DFT results

formula	symmetry	method	result
HfTi2Zn9	R-3m	r²SCAN	E_f -0.21 eV atom⁻¹
Sr6ZnGa3	P21/m	r²SCAN	average Bader volume of Sr 26.5 Å^3; average Bader volume of Zn 58.8 Å^3; average Bader volume of Ga 46.9 Å^3